First-principles data

The (10-10) facet of La-Ag-Zn-Al compound La4AgZn2Al (space group R-3m) (7.6 Å thin film) was studied in r²SCAN, where its γ_surf equals 1.0 J/m^2.